Calculated properties

r²SCAN predicts that the (110) surface of YZr4N4 (space group I4/m) has a work function of 2.5 eV.

r²SCAN gives MgCu4In (space group F-43m) an incompressibility of 114 GPa.